crystal, symmetry, case, functional, remark, result
Ga₇PAs₅Sb, "Cm, no. 8", "neutral vacancy on the As sublattice (VAs) (site 2 of 5), 42-atom cell", r²SCAN, -, mean radial displacement of the defect's first coordination shell (positive outward) -0.205 Å; maximum displacement of a host atom from its unrelaxed position 0.647 Å
MgGeP2, P-4m2, "neutral P-on-Ge antisite, 32-atom cell", r²SCAN, -, mean radial displacement of the defect's first coordination shell (positive outward) -0.137 Å; maximum displacement of a host atom from its unrelaxed position 0.137 Å
MgB2C2, Pnnm, "neutral C vacancy, 60-atom cell", r²SCAN, -, mean radial displacement of the defect's first coordination shell (positive outward) 0.024 Å; maximum displacement of a host atom from its unrelaxed position 0.163 Å
TiMn2Sb, Fm-3m, "neutral Sb vacancy, 32-atom cell", r²SCAN, doubtful, mean radial displacement of the defect's first coordination shell (positive outward) -0.284 Å; maximum displacement of a host atom from its unrelaxed position 0.284 Å
Hf₂ZrTiS₈, "P3m1, no. 156", "neutral vacancy on the S sublattice (VS) (site 5 of 8), 36-atom cell", r²SCAN+D3(BJ), -, mean radial displacement of the defect's first coordination shell (positive outward) 0.297 Å; maximum displacement of a host atom from its unrelaxed position 0.320 Å
TaMoIr₂Co₄, "Amm2, no. 38", "neutral vacancy on the Ir sublattice (VIr), 32-atom cell", r²SCAN, -, mean radial displacement of the defect's first coordination shell (positive outward) -0.044 Å; maximum displacement of a host atom from its unrelaxed position 0.096 Å
Ti₆CN, "P-31c, no. 163", "neutral vacancy on the Ti sublattice (VTi), 48-atom cell", r²SCAN, -, mean radial displacement of the defect's first coordination shell (positive outward) -0.051 Å; maximum displacement of a host atom from its unrelaxed position 0.126 Å
TiAuZnGa, "Pmmm, no. 47", "neutral vacancy on the Au sublattice (VAu), 32-atom cell", r²SCAN, -, mean radial displacement of the defect's first coordination shell (positive outward) -0.038 Å; maximum displacement of a host atom from its unrelaxed position 0.134 Å
Cu₇GaAl₄, "P-1, no. 2", "neutral Cu antisite on the Al site (CuAl) (next to 4 Al and 8 Cu), 24-atom cell", r²SCAN, -, mean radial displacement of the defect's first coordination shell (positive outward) -0.018 Å; maximum displacement of a host atom from its unrelaxed position 0.136 Å
CaPdGa2Ge, I4mm, "neutral Ca-on-Pd antisite, 25-atom cell", r²SCAN, -, mean radial displacement of the defect's first coordination shell (positive outward) 0.204 Å; maximum displacement of a host atom from its unrelaxed position 0.398 Å
Sr₂Pt₄NiSi₃, "P-4m2, no. 115", "neutral vacancy on the Si sublattice (VSi) (4-fold site), 30-atom cell", r²SCAN, -, mean radial displacement of the defect's first coordination shell (positive outward) 0.181 Å; maximum displacement of a host atom from its unrelaxed position 0.185 Å
ScRu₆P₄, "P-6m2, no. 187", "neutral vacancy on the P sublattice (VP) (6-fold site), 33-atom cell", r²SCAN, -, mean radial displacement of the defect's first coordination shell (positive outward) -0.030 Å; maximum displacement of a host atom from its unrelaxed position 0.098 Å
Heusler NbCo₂Al, -, "neutral vacancy on the Nb sublattice (VNb), 32-atom cell", GGA-PBEsol, -, mean radial displacement of the defect's first coordination shell (positive outward) 0.052 Å; maximum displacement of a host atom from its unrelaxed position 0.074 Å
Gd₂Si₂O₇, "P2₁/c, no. 14", "neutral vacancy on the O sublattice (VO) (site 4 of 4), 44-atom cell", GGA-PBEsol, -, mean radial displacement of the defect's first coordination shell (positive outward) -0.211 Å; maximum displacement of a host atom from its unrelaxed position 0.211 Å
SnSi₆C₂Ge₅, "P1, no. 1", "neutral vacancy on the Si sublattice (VSi) (site 2 of 6), 28-atom cell", r²SCAN, doubtful: a label or description may not fit the structure that was computed, mean radial displacement of the defect's first coordination shell (positive outward) 0.064 Å
AgBiTe₂, "R-3m, no. 166", "neutral vacancy on the Te sublattice (VTe), 28-atom cell", r²SCAN, -, mean radial displacement of the defect's first coordination shell (positive outward) -0.128 Å; maximum displacement of a host atom from its unrelaxed position 0.350 Å
LaGaGe, "P3m1, no. 156", "neutral vacancy on the Ge sublattice (VGe), 24-atom cell", r²SCAN, -, mean radial displacement of the defect's first coordination shell (positive outward) -0.372 Å; maximum displacement of a host atom from its unrelaxed position 0.415 Å
Mg₃Rh₃In, "R-3m, no. 166", "neutral Rh antisite on the Mg site (RhMg), 28-atom cell", r²SCAN, -, mean radial displacement of the defect's first coordination shell (positive outward) -0.020 Å; maximum displacement of a host atom from its unrelaxed position 0.107 Å
Hf₂ZrPd₄Si₄, "C2/m, no. 12", "neutral Hf antisite on the Pd site (HfPd), 33-atom cell", r²SCAN, -, mean radial displacement of the defect's first coordination shell (positive outward) 0.099 Å; maximum displacement of a host atom from its unrelaxed position 0.177 Å
Ag2SbBS4, Pmn21, "neutral B-on-S antisite (site 1 of 3), 32-atom cell", r²SCAN, -, mean radial displacement of the defect's first coordination shell (positive outward) -0.041 Å; maximum displacement of a host atom from its unrelaxed position 0.603 Å
FePtPdNi, "I-4m2, no. 119", "neutral Fe antisite on the Ni site (FeNi), 32-atom cell", r²SCAN, -, mean radial displacement of the defect's first coordination shell (positive outward) 0.016 Å; maximum displacement of a host atom from its unrelaxed position 0.037 Å
Mo₂RhPt, "P4/mmm, no. 123", "neutral Pt antisite on the Rh site (PtRh), 32-atom cell", r²SCAN, -, mean radial displacement of the defect's first coordination shell (positive outward) 0.018 Å; maximum displacement of a host atom from its unrelaxed position 0.024 Å
Nb₂WMoSi₈, "Cmm2, no. 35", "neutral vacancy on the Nb sublattice (VNb) (site 1 of 2), 36-atom cell", r²SCAN, -, mean radial displacement of the defect's first coordination shell (positive outward) -0.051 Å; maximum displacement of a host atom from its unrelaxed position 0.090 Å
ZnIn₂GeO₆, "C2/m, no. 12", "neutral Ge antisite on the In site (GeIn), 40-atom cell", r²SCAN, -, mean radial displacement of the defect's first coordination shell (positive outward) -0.238 Å; maximum displacement of a host atom from its unrelaxed position 0.493 Å
MgZn₂Se₂Te, "P3m1, no. 156", "neutral vacancy on the Te sublattice (VTe) (next to 3 Mg and 1 Zn), 48-atom cell", HSE, -, mean radial displacement of the defect's first coordination shell (positive outward) -0.231 Å; maximum displacement of a host atom from its unrelaxed position 0.498 Å
Ag₉Ga₂Sn, "P4/mmm, no. 123", "neutral vacancy on the Ag sublattice (VAg) (site 2 of 4), 24-atom cell", r²SCAN, -, mean radial displacement of the defect's first coordination shell (positive outward) -0.059 Å; maximum displacement of a host atom from its unrelaxed position 0.127 Å
Mo2P3As, Cm, "neutral As-on-P antisite (next to 1 As and 4 Mo), 36-atom cell", r²SCAN, -, mean radial displacement of the defect's first coordination shell (positive outward) 0.052 Å; maximum displacement of a host atom from its unrelaxed position 0.129 Å
ScAlN₂, "Pm, no. 6", "neutral vacancy on the Al sublattice (VAl) (site 3 of 4), 32-atom cell", r²SCAN, "doubtful: the cell, or its vacuum, may be too small for this result", mean radial displacement of the defect's first coordination shell (positive outward) 0.560 Å; maximum displacement of a host atom from its unrelaxed position 1.017 Å
LaZnGa₃, "I4mm, no. 107", "neutral Ga antisite on the Zn site (GaZn), 25-atom cell", r²SCAN, -, mean radial displacement of the defect's first coordination shell (positive outward) 0.042 Å; maximum displacement of a host atom from its unrelaxed position 0.047 Å
Ti₂MoRu, "P4/mmm, no. 123", "neutral Mo antisite on the Ti site (MoTi), 32-atom cell", r²SCAN, -, mean radial displacement of the defect's first coordination shell (positive outward) 0.000 Å; maximum displacement of a host atom from its unrelaxed position 0.027 Å
Ti₃PtSi₄, "Pm, no. 6", "neutral Ti antisite on the Pt site (TiPt), 32-atom cell", r²SCAN, -, mean radial displacement of the defect's first coordination shell (positive outward) 0.012 Å; maximum displacement of a host atom from its unrelaxed position 0.160 Å
Sr₃La₄O₉, "R3, no. 146", "neutral vacancy on the O sublattice (VO) (site 3 of 3), 32-atom cell", r²SCAN, -, mean radial displacement of the defect's first coordination shell (positive outward) 0.182 Å; maximum displacement of a host atom from its unrelaxed position 0.605 Å